monoclinic P21/c HfO2 co-doped with Sc (3.12%) and P (3.12%) on the cation sublattice, unstressed, disorder represented by a single Hf30ScPO64 quasirandom cell | r2SCAN+rVV10 | average Bader charge per Sc atom: 2.13 e | average Bader charge per Hf atom: 2.72 e | average Bader charge per P atom: 3.86 e | average Bader charge per O atom: -1.37 e
antipolar orthorhombic (Pbca) HfO2 with Sc on 12.5% of the cation sites and compensating vacancies on 3.12% of the O sites, clamped to the polar phase's (111) plane at +2% biaxial strain, in its own lowest orientation, one quasi-random Hf28Sc4O62 cell | r2SCAN+rVV10 | average Bader charge per Sc atom: 2.13 e | average Bader charge per Hf atom: 2.72 e | average Bader charge per O atom: -1.37 e